{"compound": "rutile SnO2", "space_group": "P42/mnm", "system": "interstitial O, charge +1, spin 1/2, about C1 symmetry, nucleus: Sn with 6 O at 1.96 to 2.11 Å, 2.11 Å from the atom with the most spin", "method": "PBEsol on HSE06 geometries", "remark": "the isotropic part lacks core polarization", "isotropic ¹¹⁹Sn hyperfine coupling constant A_iso [MHz]": 10.9, "anisotropic ¹¹⁹Sn hyperfine coupling constant b (A∥ = a + 2b) [MHz]": -2.97}